According to DFT (LDA), SnPdCuAg in F-43m, #216 (remark: doubtful: it includes the strain energy of another functional's geometry) has a formation energy of -0.14 eV per atom.
At the LAK level, Li3WBr6 in Fm-3m (remark: doubtful: it includes the strain energy of another functional's geometry) shows a formation energy of -0.94 eV per atom.
According to DFT-PBEsol, SiWO5 in Pm, #6 has a formation energy of -2.24 eV per atom.
According to DFT-PBE, NiSrBaAsO6 in P4/nmm, #129 (remark: doubtful: it includes the strain energy of another functional's geometry) has a formation energy of -1.71 eV per atom.
According to vdW-DF-cx, WNbAlN3 in P-62m (remark: doubtful: it includes the strain energy of another functional's geometry) has a formation energy of -1.01 eV per atom.
According to DFT-PBEsol, Hf2LaKO6 in Amm2, #38 (remark: doubtful: it includes the strain energy of another functional's geometry) has a formation energy of -3.30 eV per atom.
According to DFT-PBE, ordered KLi4Ta0.5Nb0.5O5 in P1, #1 (remark: doubtful: it includes the strain energy of another functional's geometry) has a formation energy of -2.28 eV per atom.
According to PBE+U, ordered Na0.5Li1.5VF6 in P1, #1 has a formation energy of -3.15 eV per atom.
At the DFT (LDA) level, PbLi2 in Fd-3m, #227 shows a formation energy of -0.19 eV per atom.
According to DFT-PBE, AlGa2As3 in P6_3mc, #186 has a formation energy of -0.38 eV per atom.
According to RPBE, IrRu2HfO8 in C2/m, #12 (remark: doubtful: it includes the strain energy of another functional's geometry) has a formation energy of -1.35 eV per atom.
At the RPBE level, Zn3Cd2Mg2O7 in R3m, #160 shows a formation energy of -1.65 eV per atom.